First-principles data

DFT-r2SCAN predicts that the (210) surface of Zr3Ge (P42/n) has a WF of 3.66 eV.

DFT-r2SCAN gives the monoclinic Zr4Zn2O (20-3) surface (C2/m) a WF of 3.61 eV.

DFT-PBEsol gives the (131) surface of La2Pd4Al3 (Cmce) a WF of 3.81 eV.

DFT-r2SCAN predicts that the orthorhombic VCo2B4 (110) surface (Immm) (no spin) has a WF of 4.99 eV.

DFT-r2SCAN gives the orthorhombic HfZrN (120) surface (Pmn2_1) a WF of 3.09 eV.

DFT-PBEsol predicts that the orthorhombic Hf2CuSi4 (101) surface (Cmcm) has a WF of 4.29 eV.

DFT-r2SCAN gives the (110) surface of LaRu2B2 (Fddd) a WF of 4.16 eV.

r2SCAN+rVV10 gives the orthorhombic Th2PdSi3 (110) surface (Fmmm) a WF of 3.63 eV.

DFT-r2SCAN gives the hexagonal GdNi2Zn3 (11-21) surface (P6/mmm) a WF of 3.84 eV.

DFT-r2SCAN predicts that the (10-10) surface of ThCd3 (P63/mmc) has a WF of 3.90 eV.

DFT-r2SCAN predicts that the rhombohedral La2PTe (10-14) surface (R-3m) has a WF of 2.81 eV.

DFT-r2SCAN gives the (101) surface of RuRh (Pmma) a WF of 4.62 eV.

r2SCAN+rVV10 predicts that the (10-2) surface of TiSeCl (P21/m) has a WF of 5.20 eV.

DFT-r2SCAN gives the (10-10) surface of Lu3C2Sb (P63/mmc) a WF of 3.68 eV.

DFT-r2SCAN gives the (105) surface of Nb2Mo (I4/mmm) a WF of 4.14 eV.

DFT-r2SCAN predicts that the 1H-CaAlSi (11-22) surface (P-6m2) has a WF of 3.89 eV.

DFT-r2SCAN gives the (131) surface of LaNiGe2 (Cmcm) (no spin) a WF of 3.65 eV.

DFT-r2SCAN gives the hcp Ag (20-21) surface a WF of 4.28 eV. Measurements on Ag (phase not stated) find a work function of 4.26 eV (relatively uncertain, photoemission).

DFT-r2SCAN gives the (321) surface of Sc12Co6In (Im-3) a WF of 3.56 eV.

DFT-r2SCAN gives the (100) surface of GdNiGa3Ge (I4/mmm) a WF of 3.82 eV.

DFT-r2SCAN gives the beta-WB (010) surface (Cmcm) a WF of 4.56 eV.

DFT-r2SCAN predicts that the tetragonal VCu2 (001) surface (I4/mmm) has a WF of 3.93 eV.

DFT-r2SCAN predicts that the monoclinic Fe3CoGa (010) surface (Cm) has a WF of 4.74 eV.

DFT-r2SCAN predicts that the (130) surface of LaZn3Ge (Cmcm) has a WF of 3.50 eV.